Within r²SCAN+U and HSE06, rhombohedral Cr1 O6 Y3 [R-3, rhombohedral] is found to have a high-frequency dielectric constant of 3.83, an ionic part of the relative permittivity of 7.92, a refractive index n of 1.96, a n_max − n_min of 0.034, a normal-incidence reflectance below the band gap of 0.105 and an electronic polarizability of 15.6 Å³ per formula unit.
Within r²SCAN, orthorhombic Nb1 Rh1 Si1 [Pnma, orthorhombic] is found to have an average vibrational frequency of the niobium atoms of 180 cm⁻¹, an average vibrational frequency of the rhodium atoms of 186 cm⁻¹ and an average vibrational frequency of the silicon atoms of 359 cm⁻¹.
rhombohedral Al9 Sr5 [R-3m, rhombohedral] was studied in r²SCAN, where its high-energy cut-off of the phonon spectrum equals 41 meV.
Within r²SCAN, cubic La3 O6 Y1 [Ia-3, cubic] (at 300 K) is found to have a median mean free path of heat-carrying phonons of 87 nm, a median v_g (heat carriers) of 2.6 km s⁻¹ and a τ_median of heat-conducting phonons of 25 ps.
Within r²SCAN+U, monoclinic Ni2 O4 Sr1 [P21/m, monoclinic] (at 600 K) is found to have a phonon frequency below which 50% of the heat is carried of 82 cm⁻¹ and a phonon frequency below which 90% of the heat is carried of 277 cm⁻¹.
triclinic Ag2 Ba1 S1 Se3 Ti1 [P1, triclinic] was studied in r²SCAN and r²SCAN+rVV10, where its static k value equals 14.3.
Within r²SCAN+U, monoclinic Co1 K2 O2 [P21/c, monoclinic] is found to have a one-dimensional rms displacement of K atoms at 0 K of 0.062 Å, a one-dimensional rms displacement of Co atoms at 0 K of 0.049 Å and a one-dimensional rms displacement of O atoms at 0 K of 0.070 Å.
cubic Al6 Cd4 O12 Te1 [I-43m, cubic] was studied in r²SCAN, where its temperature coefficient of the valence band edge at 300 K (fixed lattice) equals 0.73 meV/K, its VBM ZPR (fixed lattice) equals 346 meV and its valence band edge shift at 300 K (fixed lattice) equals 488 meV.